GaBiO4 in Cmmm / GGA-PBEsol (remark: without LO-TO splitting) / highest optical phonon frequency at Γ: 677 cm^-1
niobium monosulfide in No. 187 / GGA-PBEsol / D(E) averaged from about 0.2 eV below to about 0.2 eV above E_F: 0.603 states/eV per atom / mean Fermi speed: 5.788 10⁵ m/s / Drude plasma energy ħω_p averaged over directions: 6.254 eV / free-carrier plasma energy in the ab plane: 5.630 eV / ω_p ∥ c: 7.345 eV / bulk resistivity × MFP, directional mean: 7.899 10⁻¹⁶ Ω m²
TiTaRe2 in No. 47 / r²SCAN+SOC / average volume per atom: 15.6 Å3/atom
CdZn3W4O16 in No. 3, lattice fixed to that of MgZn3W4O16 / r²SCAN / softest optical mode frequency at q = 0 (negative if unstable): 70.68 cm^-1 / average high-frequency dielectric constant: 4.891 / n_∞ (orientational average): 2.212
Mg2Pt4Ag2B in No. 139 / HSE / calculated energy gap: 0.00 eV
Ca2AuO2Cl in No. 166 / v2-sregTM / electron band mass: 0.58 m_0
VPb2I6 in No. 12 / r²SCAN+rVV10 (remark: doubtful; without LO-TO splitting) / highest optical phonon frequency at Γ: 187 cm^-1
SrCaTi2SnO8 in Cm / SCAN0 / calculated lowest direct band-gap energy E_dir: 5.888 eV
AlB2PAs2 in No. 44, under uniaxial strain of +1% in the [010] direction / r²SCAN / average volume per atom: 15.9 Å3/atom
LiTiRhSn in No. 216 / PET-OMAD-S (machine-learned potential) / bulk modulus B: 131 GPa
Y3LiAl2 in No. 123 / PET-MAD-S 1.6 (machine-learned potential) / average volume per atom: 24.4 Å3/atom
Pd3In in No. 59 / HSE / Debye temperature from elastic wave velocities: 248.8 K
LaLuNb2O8 in No. 8, -2% (001) biaxial strain / r²SCAN+rVV10 / energy relative to the unstrained structure: 7.956 meV atom⁻¹ / mean biaxial stress (tension positive): -4.748 GPa
LiTiIrSn in No. 216 / PBEsol+DMFT / highest long-lived on-site d-electron moment in the paramagnetic (PM) phase: 0.000 Bohr magnetons / instantaneous d-shell moment (maximum over sites): 1.604 Bohr magnetons
hafnium molybdate in No. 164, -2.4% (0001) biaxial strain / HSE06+D3 / length of lattice vector a: 5.685 Å / volumetric mass density: 4.629 g/cm^3 / nearest-neighbor distance averaged over all atoms: 1.765 Å / distance from molybdenum to the closest atom in its first coordination shell: 1.691 Å / maximum first-shell bond length around molybdenum: 1.768 Å
Sc2TiO5 in Cmc21 / HSE / formation energy from the elements: -3.45 eV/atom
TiNbCo10 in No. 12 / GGA-PBEsol / formation energy referenced to the Cmmm phases of TiCo5 and NbCo5: 0.606 meV atom⁻¹ / Poisson's ratio (Voigt–Reuss–Hill average): 0.298 / isotropic aggregate V_P: 6.396 km s⁻¹ / aggregate shear-wave velocity V_S: 3.432 km s⁻¹ / Debye temperature from elastic wave velocities: 511.4 K
Mg2SiGeSb4 in No. 82 / HSE / formation energy from the elements: -0.13 eV/atom
RbNa5P2 in P3m1 / r²SCAN / softest optical mode frequency at q = 0 (negative if unstable): 56.98 cm^-1
Sc2FePd in No. 123 / r²SCAN / calculated energy gap: 0.00 eV
Gd3ScO in No. 221, -2.4% (001) biaxial strain / GGA-PBEsol (remark: not the ground state) / D(E) averaged from about 0.2 eV below to about 0.2 eV above E_F: 0.978 states/eV per atom / spin polarisation of the electronic states near the Fermi level: -25.76 % / largest atomic spin magnetic moment: 6.970 Bohr magnetons / energy relative to the unstrained structure: 9.906 meV atom⁻¹ / mean biaxial stress (tension positive): -3.148 GPa
InGaAlBN4 in No. 82 / PET-MAD-S 1.6 (machine-learned potential) / average volume per atom: 10.4 Å3/atom
NbCo2Cu in No. 225 / AM05 / D(E) averaged from about 0.2 eV below to about 0.2 eV above E_F: 0.378 states/eV per atom / mean Fermi speed: 3.499 10⁵ m/s
CsLiSeO4 in No. 216 / r²SCAN+D4 / calculated energy gap: 4.96 eV
LaInF6 in Fm-3m / HSE / calculated energy gap: 8.14 eV
Sr2CuZn in No. 160 / r²SCAN / volumetric mass density: 3.849 g/cm^3 / nearest-neighbor distance averaged over all atoms: 2.887 Å / length of lattice vector a: 4.355 Å / unit cell dimension c: 23.97 Å / mean distance between the copper site and the 3 closest atoms: 2.514 Å
V2SiO5 in No. 141, under uniaxial strain of -1.5% in the [001] direction / MACE-MPA-0 (machine-learned potential) / average volume per atom: 11.5 Å3/atom
CaMg2N2O8 in No. 147 / optPBE-vdW / average volume per atom: 12.2 Å3/atom
Mg2ZnC3N6 in No. 12 / PET-MAD-S 1.6 (machine-learned potential) / arithmetic mean of the Voigt and Reuss shear moduli: 42.16 GPa / Young's modulus (Voigt–Reuss–Hill average): 111.5 GPa / ω_max(Γ) of the simulation cell: 2059 cm^-1 / formation energy referenced to the R-3m phases of MgCN2 and ZnCN2: 2.135 meV atom⁻¹ / Poisson's ratio (Voigt–Reuss–Hill average): 0.322 / isotropic aggregate V_P: 7.308 km s⁻¹
ScGaAlN3 in No. 44, under uniaxial strain of -1.5% in the [010] direction / r²SCAN / average volume per atom: 9.7 Å3/atom
InAl3P3Sb in No. 25, -1.5% (001) biaxial strain / HSE / length of lattice vector a: 4.003 Å / unit-cell parameter b: 4.004 Å / unit cell dimension c: 11.67 Å / volumetric mass density: 3.644 g/cm^3 / nearest-neighbor distance averaged over all atoms: 2.435 Å / distance from antimony to the closest atom in its first coordination shell: 2.596 Å
Mg2CdNd in No. 225 / PBEsol+SOC / net spin moment: 0.90 μ_B/atom